Computed values

Calculations on a C vacancy neighboring vanadium at the Si position in 4H-silicon carbide (4H polytype, charge 0, spin 1/2, on the hexagonal site of C and the hexagonal site of Si, about Cs symmetry, nucleus: V with 3 C at 2.05 Å, part of the defect and with the most spin) with HSE06 hybrid DFT (remark: transition-metal guests' couplings missed their lab check; the orbital term is left out, and may be large) yield an isotropic ⁵¹V hyperfine coupling a of -77.9 MHz and an axial ⁵¹V hyperfine coupling b (A∥ = a + 2b) of -39.3 MHz.